| Formula | Space group | System | Method | Remark | Result |
|---|---|---|---|---|---|
| Nb | Fddd | - | OFR2 | - | electronic DOS in a window of about ±0.2 eV centered on the Fermi energy 1.097 states/eV per atom; average electron speed at the Fermi level 5.663 10⁵ m/s |
| V4CN3 | #10 | - | PBEsol | - | electronic DOS in a window of about ±0.2 eV centered on the Fermi energy 0.528 states/eV per atom; Voigt–Reuss–Hill shear modulus 195.1 GPa; polycrystalline Young's modulus (Hill) 492.2 GPa; Hill-averaged Poisson ratio 0.262; aggregate compressional wave velocity V_P 9.740 km s⁻¹; polycrystalline shear wave velocity 5.535 km s⁻¹ |
| WRu2Si | P4/mmm | - | LDA (VWN) | - | electronic DOS in a window of about ±0.2 eV centered on the Fermi energy 0.587 states/eV per atom; average electron speed at the Fermi level 5.203 10⁵ m/s |
| TaZrSi | #139 | +3% shear strain between [001] and [100] | r2SCAN | - | electronic DOS in a window of about ±0.2 eV centered on the Fermi energy 0.476 states/eV per atom; ΔE vs. the undeformed cell 4.679 meV per atom; shear stress component 2.749 GPa |
| Y2SbSe | #123 | - | MS-B86bl | - | electronic DOS in a window of about ±0.2 eV centered on the Fermi energy 0.354 states/eV per atom; average electron speed at the Fermi level 7.211 10⁵ m/s |
| Y3Mg5 | #139 | - | HISS | - | electronic DOS in a window of about ±0.2 eV centered on the Fermi energy 0.475 states/eV per atom |
| Ti5Mo | Cmmm | on the lattice of V5Mo | r²SCAN+rVV10 | - | electronic DOS in a window of about ±0.2 eV centered on the Fermi energy 1.301 states/eV per atom |
| Nb2HfYGe2 | #99 | - | HSE06 | - | electronic DOS in a window of about ±0.2 eV centered on the Fermi energy 0.536 states/eV per atom |
| AlAuNiZr | #164 | - | HSE12s+SOC | - | electronic DOS in a window of about ±0.2 eV centered on the Fermi energy 0.408 states/eV per atom |
| MoRu4Co | R3 | -0.8% biaxial strain in the (0001) plane | r2SCAN | - | electronic DOS in a window of about ±0.2 eV centered on the Fermi energy 1.172 states/eV per atom; ΔE vs. the undeformed cell 3.190 meV per atom; ⟨σ_∥⟩ (tension positive) -4.939 GPa |
| NbTaV | #156 | - | PBEsol | - | electronic DOS in a window of about ±0.2 eV centered on the Fermi energy 1.533 states/eV per atom; average electron speed at the Fermi level 3.015 10⁵ m/s; Voigt–Reuss–Hill shear modulus 45.96 GPa; polycrystalline Young's modulus (Hill) 127.6 GPa; elastic stiffness c11 243.4 GPa; elastic stiffness c12 166.4 GPa |
| Zr2HgN | Cmcm | - | r2SCAN | - | electronic DOS in a window of about ±0.2 eV centered on the Fermi energy 0.489 states/eV per atom |
| AgPdYCa | #216 | - | HSE06 | - | electronic DOS in a window of about ±0.2 eV centered on the Fermi energy 0.553 states/eV per atom; average electron speed at the Fermi level 7.240 10⁵ m/s; Voigt–Reuss–Hill shear modulus 23.70 GPa; polycrystalline Young's modulus (Hill) 62.95 GPa; elastic stiffness c11 94.68 GPa; elastic stiffness c12 44.26 GPa |
| Ga3NiPt2Y3 | #189 | - | HSEsol+SOC | doubtful | electronic DOS in a window of about ±0.2 eV centered on the Fermi energy 0.507 states/eV per atom |
| NbZrCN | R3m | - | PBEsol+SOC | - | electronic DOS in a window of about ±0.2 eV centered on the Fermi energy 0.337 states/eV per atom; average electron speed at the Fermi level 6.546 10⁵ m/s |
| ZnRh2Ru | #123 | - | r2SCAN | - | electronic DOS in a window of about ±0.2 eV centered on the Fermi energy 0.631 states/eV per atom; average electron speed at the Fermi level 4.700 10⁵ m/s; orientationally averaged unscreened plasma frequency 5.903 eV; free-carrier plasma energy in the ab plane 6.410 eV; bare c-axis plasma frequency ω_p,c 4.728 eV; direction-averaged ρλ 8.424 10⁻¹⁶ Ω m² |
| Ta3In | P4/mmm | +2.4% uniaxial strain along [001] | rMS-RPBEl | - | electronic DOS in a window of about ±0.2 eV centered on the Fermi energy 0.530 states/eV per atom; average electron speed at the Fermi level 3.909 10⁵ m/s; ΔE vs. the undeformed cell 4.168 meV per atom; σ_uniaxial (tensile > 0) 3.049 GPa |
| tetrapalladium sulfide | #114 | +1.2% uniaxial strain along [100] | mBEEF | - | electronic DOS in a window of about ±0.2 eV centered on the Fermi energy 0.514 states/eV per atom |
| IrCo3Nb4 | #139 | -4.5% uniaxial strain along [110], other dimensions held | HSE06 | - | electronic DOS in a window of about ±0.2 eV centered on the Fermi energy 0.720 states/eV per atom; ΔE vs. the undeformed cell 28.50 meV per atom; σ_uniaxial (tensile > 0) -14.69 GPa |
| NbHf2Sb | #123 | - | rVV10 | - | electronic DOS in a window of about ±0.2 eV centered on the Fermi energy 0.644 states/eV per atom; average electron speed at the Fermi level 4.289 10⁵ m/s |
| Co2RuScC | #123 | +2% biaxial strain in the (001) plane | r2SCAN | - | electronic DOS in a window of about ±0.2 eV centered on the Fermi energy 0.382 states/eV per atom; spin polarization P close to the Fermi level -10.88 %; largest on-site spin moment 1.137 μB; ΔE vs. the undeformed cell 11.97 meV per atom; ⟨σ_∥⟩ (tension positive) 7.916 GPa |
| 211 MAX phase vanadium aluminum carbide | - | - | WC | - | electronic DOS in a window of about ±0.2 eV centered on the Fermi energy 0.561 states/eV per atom |
| Cu2Mg2Ba | #139 | -0.75% uniaxial strain along [001] | r²SCAN+SOC | - | electronic DOS in a window of about ±0.2 eV centered on the Fermi energy 0.545 states/eV per atom; ΔE vs. the undeformed cell 0.181 meV per atom; σ_uniaxial (tensile > 0) -0.249 GPa |
| LuScAsTe | R3m | - | HISS | - | electronic DOS in a window of about ±0.2 eV centered on the Fermi energy 0.406 states/eV per atom; average electron speed at the Fermi level 4.718 10⁵ m/s |